Calculated properties

At the HSE06 on r2SCAN geometries level, an O atom (bonded to 1 Ga and 2 Zn; 2.88 Å from the defect) at interstitial H (charge +1; as a hydroxyl; nearest metals Zn at 2.6 Å, In at 2.6 Å, In at 2.7 Å, Zn at 2.9 Å and Zn at 3.1 Å) in low-density amorphous InGaZnO4 (5.24 g/cm³) (remark: such values missed their lab check; a learned potential made the glass) shows a C_Q(¹⁷O) of -4.81 MHz.